When the reaction Si2H6* → SiH3SiH2* + H* on Ru(10-15) precovered with 2.4 Me-amd per nm² (1.69 nm² cell, Me-amd: N,N'-dimethylacetamidinate) is calculated with r2SCAN+rVV10//rev-vdW-DF2 (remark: the same calculation in rev-vdW-DF2 missed its lab check on clean surfaces' barriers; any barrier to entering the layer is left out), the energy of the transition state relative to the gas-phase reactant is -4.63 eV.